SevenNet-l3i5 (machine-learned potential) predicts that LaYCF (R3m, No. 160) has an enthalpy of formation of -1.56 eV per atom.